Q: What does r²SCAN give for RbEuPO4 in Pnma?
A: The average electron effective mass is 0.47 m_e.

Task: estimate the r²SCAN result for Ag1 K1 Pu2 S4 in Cmcm, no. 63.
Answer: average electron effective mass 6.20 m_e

Q: What does r²SCAN give for Cu2 La1 O4 in I41/a, no. 88?
A: The average electron effective mass is 1.40 m_e.

Task: estimate the r2SCAN+rVV10 result for Au1 La1 Se1 Sr1 Te2 in Cmcm, no. 63.
Answer: average electron effective mass 0.43 m_e